At the r2SCAN+rVV10 level, the etch step (*O)2SiF2 + H2O(g) + H2O(g) → (*O)SiF2(OH) + *OH + H2O(g) (H2O breaking the Si-O back bond, with a second H2O as the proton's relay) on α-quartz SiO2(0001) with a geminal silanol density of 9.7 nm⁻² (computational cell spanning 1.44 nm² in the surface plane) shows a ΔE_ZPE, adsorbed reactant to TS of -0.03 eV, a ZPE correction to ETS (referenced to the separated reactants) of 0.16 eV, an E_coads(with ZPE) − E_coads(without ZPE) for both molecules before reaction of 0.19 eV and a zero-point contribution to ΔE_rxn from separated reactants to separated products of 0.10 eV.
At the r2SCAN+rVV10 level, the etch step (*Si)GeF3 + H2O(g) → *SiH + GeF3(OH)(g) (H2O breaking the last Ge-Si back bond) on Si(111):H (1 H per top Si) (computational cell spanning 1.15 nm² in the surface plane) shows a ΔE_ZPE, adsorbed reactant to TS of -0.17 eV, a ZPE correction to ETS (referenced to the separated reactants) of -0.09 eV, a zero-point energy correction to the adsorption energy prior to reaction of 0.08 eV and a zero-point contribution to ΔE_rxn from separated reactants to separated products of -0.02 eV.